{"formula": "CHCO* → CHC* + O* on Ru(0001) precovered with 11.8 O/nm²", "case": "periodic surface cell of 1.02 square nanometres", "xc": "harmonic transition-state theory on RPBE//rev-vdW-DF2", "remark": "an adsorbed state may be short-lived", "log10 of the forward rate constant in s⁻¹ (200 °C)": -18.3, "log10 of the forward rate constant in s⁻¹ (300 °C)": -13.1, "log10 of the forward rate constant in s⁻¹ (400 °C)": -9.4}
{"formula": "the reaction MoOCl4* → MoOCl3* + Cl* on Mo(110) precovered with 7.1 CH3 per nm²", "case": "1.12 nm² cell", "xc": "harmonic transition-state theory on rev-vdW-DF2", "remark": "this method missed its lab check on clean surfaces' barriers; the layer rearranges into a higher form than its reference, and a lower one may exist; the barrier may be too high, as the path starts above the reactants' lowest state; may be too fast, as any rise to the separated fragments isn't counted", "log10 of the forward rate constant in s⁻¹ (200 °C)": 4.3, "log10 of the forward rate constant in s⁻¹ (300 °C)": 5.8, "log10 of the forward rate constant in s⁻¹ (400 °C)": 6.8}
{"formula": "CH₃CH* + O* -> CH₂CH* + OH* on Rh (111)", "xc": "harmonic transition-state theory on optB88-vdW//rev-vdW-DF2", "remark": "the same calculation in rev-vdW-DF2 missed its lab check on barriers", "log10 of the forward rate constant in s⁻¹ (200 °C, per site at unit coverages)": -1.1, "log10 of the forward rate constant in s⁻¹ (300 °C, per site at unit coverages)": 1.3, "log10 of the forward rate constant in s⁻¹ (400 °C, per site at unit coverages)": 3.0, "log10 of the backward rate constant in s⁻¹ (300 °C, per site at unit coverages)": 3.4}
{"formula": "the reaction Ru(dmbd)(CO)3* → Ru(dmbd)(CO)2* + CO* on Al-terminated RuAl(100)", "case": "dmbd: 2,3-dimethylbutadiene", "xc": "harmonic transition-state theory on rev-vdW-DF2", "remark": "this method missed its lab check on barriers", "log10 of the forward rate constant in s⁻¹ (200 °C)": 5.3, "log10 of the forward rate constant in s⁻¹ (300 °C)": 6.6, "log10 of the forward rate constant in s⁻¹ (400 °C)": 7.5, "log10 of the backward rate constant in s⁻¹ (300 °C, per site at unit coverages)": -4.8, "log10 of the reaction probability per collision from the gas (300 °C)": -2.0}